First-principles data

## N on O's site in amorphous InGaZnO4 of low density (4.75 g/cm³), mean over sites
HSE06 hybrid DFT results
remark: a learned potential made the glass; not checked against measurements, and a related check on crystals missed; the RPA puts such levels lower in energy
Ec − ε(+/−): 0.97 eV